Computed values

| Formula | Symmetry | Theory | Remark | Energy of formation [eV per atom] |
|---|---|---|---|---|
| RbInO2 | R3m | DFT-PBEsol | - | -1.58 |
| MnFeIrSn | Pmmm | DFT-PBEsol | - | 0.00 |
| Sr4GeSI2 | P2/m | DFT-PBEsol | - | -1.49 |
| ScCuSTe | C2/m | optB88-vdW | doubtful: it includes the strain energy of another functional's geometry | -1.13 |
| Nb2Al | Fmmm | PET-MAD-S 1.6 (machine-learned potential) | - | -0.24 |
| LaRuZn | P-6m2 | DFT-PBEsol | - | -0.10 |
| Nb6MoSn | Pm-3 | r²SCAN+SOC | - | -0.14 |
| Pd2AuZn6 | P-62m | rev-vdW-DF2 | - | -0.28 |
| BaSr2Ca3Si2Cl4 | C2 | DFT-HSE06 | - | -1.46 |
| W2MoCr | Fm-3m | DFT-HSE06 | doubtful: it includes the strain energy of another functional's geometry | 0.30 |
| In2CoNiSb2 | R3m | PET-OMat-S (machine-learned potential) | - | -0.09 |
| BaCuGe3 | I4mm | DFT (LDA) | doubtful: it includes the strain energy of another functional's geometry | -0.41 |